DFT results

Σ5 (210)[001] symmetric tilt GB in CsCl-type NiAl with Al on Ni sites, GB solute coverage = 1.36 atoms nm⁻²
functional: DFT (r2SCAN)
smallest distance between an aluminum atom and any nickel atom: 2.37 Å
minimum Al-Al distance: 2.58 Å
normal expansion relative to the clean grain boundary: 0.06 Å